formula & space group & system & method & remark & result \\
\hline
MgMoB4 & Pbam, No. 55 & - & r²SCAN & - & volume per atom 10 Å³ per atom \\
Ti8Zn16Ga8H & Pm & no spin & r²SCAN & - & heat of formation -0.3 eV atom⁻¹ \\
Mg3FeO4 & Pm-3m & - & r²SCAN+U & - & theoretical minimum direct energy gap 2.86 eV \\
La7PmBi7IO32 & P1, No. 1 & nonmagnetic calculation & r²SCAN & - & volumetric mass density 7.53 g/cm³ \\
Zn4Ga6O12S & I-43m, No. 217 & Al at the Zn position & a hydrogen-like model (on r²SCAN's band mass) & a hydrogen-like estimate & HSE06 aluminum donor ionization energy 0.07 eV; deepest defect level from the nearest band edge (HSE06) 0.07 eV \\
Ca2Cd2P2Se & R-3m, No. 166 & - & r²SCAN & - & heat of formation -1.2 eV atom⁻¹ \\
RaHfS3 & Pnma, No. 62 & - & r²SCAN+rVV10 & - & volumetric mass density 6.62 g/cm³; E_hull (compound itself excluded from the hull) 28 meV per atom; E_coh per atom 5.63 eV atom⁻¹ \\
RbNdO2 & R-3m, No. 166 & - & r²SCAN & - & shear modulus 43 GPa; Young's modulus E 110 GPa \\
Zr3Ru3SiP2 & P-62m, No. 189 & H at an interstitial site & r²SCAN & - & interstitial hydrogen binding energy -0.49 eV; V(host + one H atom) − V(host) 2.1 Å³; difference in total cell magnetic moment (with minus without one interstitial H atom) 0.00 μ_B \\
InGa2Te3 & C2/m, No. 12 & Cd at the In position & r²SCAN+rVV10, against HSE06's band edges & - & donor level below the CBM 1.50 eV; acceptor transition level relative to the valence band maximum 0.30 eV; deepest defect transition level, from the nearer of the VBM and CBM 0.30 eV; acceptor PL peak energy 1.28 eV; classical capture barrier 2.29 eV \\
KTi2S4 & P21/m, No. 11 & (201) surface plane, slab: large & r²SCAN & - & Ead of H using r²SCAN 0.33 eV; ΔE_OH* (r2SCAN) -0.45 eV; atomic hydrogen adsorption energy minus OH adsorption energy from the r²SCAN meta-GGA 0.77 eV \\
CuGaAlO3(OH) & Pmn21, No. 31 & - & r²SCAN+D4 & - & volume per atom 9 Å³ per atom \\
Mg2Hf5N8 & C2/m, No. 12 & - & r²SCAN & - & net spin moment 0.0 μB/atom \\
VSbO5 & P41212, No. 92 & - & r²SCAN+U & - & volume per atom 16 Å³ per atom \\
Ta2WSb & P4/nmm & - & r²SCAN & - & net spin moment 0.0 μB/atom \\
Li3Pr2(BO3)3 & P21/c, No. 14 & (001) surface plane & r²SCAN & - & surface energy per unit area 1.1 J/m² \\
NaAgNi2V2O8 & P21/m, No. 11 & - & r²SCAN+rVV10 & - & net spin moment 0.0 μB/atom \\
Pb31PdSe32 & C2/m, No. 12 & - & HSEsol & - & volumetric mass density 8.34 g/cm³; E_hull (compound itself excluded from the hull) 23 meV per atom \\
La2W2O9 & P21/c, No. 14 & N at the O position & r²SCAN & - & RT width of the acceptor PL band 0.70 eV; defect Huang-Rhys factor S 19.5 \\
TaRhGe & Pnma, No. 62 & - & r²SCAN & - & shear modulus 101 GPa; Young's modulus E 266 GPa \\
Ni3Pd & P4/mmm & (102) surface & RPA, on RPBE's structures & - & RPA adsorption energy of H -0.43 eV \\
Zr3Au4Sn4 & I-42m, No. 121 & neutral Sn monovacancy, Sn-rich regime & r²SCAN & - & energy of formation 3.5 eV \\
MgCdZn2S4 & P-4m2, No. 115 & - & r²SCAN & - & net spin moment 0.0 μB/atom \\
Sn2WO5 & Cmcm & - & GGA-PBEsol & - & volume per atom 17 Å³ per atom \\
MnNb2O3 & P4/mmm, No. 123 & (001) surface plane & GGA-PBEsol & - & surface energy per unit area 2.1 J/m² \\
LiZn2AlO4 & Pmn21, No. 31 & (120) surface plane & r²SCAN & - & surface energy per unit area 1.1 J/m² \\
Nd2MgNi2 & P4/mbm, No. 127 & elements: metals & r²SCAN & - & E_form of the lowest-energy stoichiometric antisite pair 1.25 eV \\
BeZnAsI & P21/m, No. 11 & (001) surface plane & r²SCAN+rVV10 & - & semilocal EA 3.51 eV; depth of the valence band maximum below the vacuum level in semilocal DFT 5.28 eV \\
TaNbO5 & Pnma, No. 62 & - & HSE & - & theoretical minimum direct energy gap 4.31 eV \\
Ir2CuP2Cl & I4/mmm, No. 139 & - & r²SCAN & - & net spin moment 0.0 μB/atom \\
Ba2ZnAs2S6 & P21, No. 4 & - & optB86b-vdW & - & theoretical band gap 1.7 eV \\
TlAgCdTe2 & Pnma, No. 62 & - & r²SCAN+rVV10 & - & volumetric mass density 7.58 g/cm³; E_coh per atom 2.69 eV atom⁻¹ \\